AsRbZn [P4/nmm, tetragonal]; r2SCAN+rVV10 (remark: doubtful: it includes the strain energy of another functional's geometry); formation energy per atom -0.53 eV/atom